DFT results

compound & symmetry & theory & result \\
\hline
AgCuSc2O4 & P-6m2 & DFT-r2SCAN & Cu–O nearest-neighbor distance 1.82 Å; Ag–O nearest-neighbor distance 2.08 Å; Sc–O nearest-neighbor distance 2.11 Å \\
hexagonal Nb₄GeB₂As & P6̄m2, #187 & DFT-r2SCAN & Ge-site V_zz -14.6 ×10²¹ V/m²; η_Q(Ge) 0.00; Ge quadrupolar coupling magnitude 69.2 MHz; highest-frequency Ge NQR line 11.5 MHz; B-site V_zz -0.07 ×10²¹ V/m²; η_Q(B) 0.00 \\